Q: What does LAK on r²SCAN geometries give for an H atom (of a hydroxyl; nearest O at 0.985 and 1.76 Å; its O has Ga at 1.86 Å (which has 4 O), Zn at 2.04 Å (4 O), Zn at 2.48 Å (5 O)) at interstitial H (charge +1; as a hydroxyl; nearest metals Zn at 2.3 Å, Ga at 2.5 Å, Zn at 2.6 Å, Ga at 2.7 Å and Zn at 3.4 Å) in amorphous InGaZnO4 (a-InGaZnO4) (remark: such values missed their lab check, which had only other elements; a learned potential made the glass)?
A: The quadrupole coupling C_Q of ²H is 0.227 MHz and the field-gradient asymmetry η is 0.07.